Simulation summary

O-Ru(PhEt)(Et-chd·H)* on a-TiO2 (4.1 OH per nm²), formed by reaction of Ru(PhEt)(Et-chd) with O-H*, reaction Ru(PhEt)(Et-chd·H)* + H2 → RuH(PhEt)* + Et-chd·H2, 1.46 nm² surface unit cell / r2SCAN+rVV10 (remark: one patch of a glass that a learned potential made; the precursor's own reaction is doubtful) / length of the new Ru-H bond in the product 1.62 Å
methylated amorphous SiO2 (a model of SiOCH), with 2.8 Si-CH3 and 1.4 OH per nm², carrying the product of O-H* + Ru(EtCp)2 → O-Ru(EtCp)* + EtCpH, reaction Ru(EtCp)* + H2 → RuH* + EtCpH, 1.45 nm² cell / r2SCAN+rVV10 (remark: one patch of a glass that a learned potential made; the precursor's own reaction is doubtful; the slab may have a lower form) / length of the new Ru-H bond in the product 1.57 Å
Cu2O(100) with 5.6 bridging OH per nm² (a model of copper's native oxide), carrying the product of O-H* + Ru(PhEt)(Et-chd) → O-Ru(PhEt)(Et-chd·H)*, reaction Ru(PhEt)(Et-chd·H)* + H2 → RuH(PhEt)* + Et-chd·H2, 1.43 nm² cell / r2SCAN+rVV10 / length of the new Ru-H bond in the product 1.66 Å